Q: What does HSE06 on r2SCAN geometries give for an H atom (of a hydroxyl; nearest O at 0.974 and 1.82 Å; its O has Zn at 1.95 Å (which has 4 O), Zn at 2.02 Å (4 O), Zn at 2.30 Å (5 O)) at interstitial H (charge -1; as a hydroxyl; nearest metals Zn at 2.6 Å, Zn at 2.6 Å, Zn at 2.6 Å, Ga at 2.7 Å and Zn at 2.7 Å) in amorphous In-Ga-Zn oxide (In:Ga:Zn = 1:3:6) (remark: such values missed their lab check, which had only other elements; a learned potential made the glass; metals trap two of the electrons, and in HSE06 such forms are almost never as stable as charge +1; includes a lasting rearrangement of the glass)?
A: The ²H quadrupole coupling C_Q (eQV_zz/h) is 0.260 MHz and the ηQ is 0.06.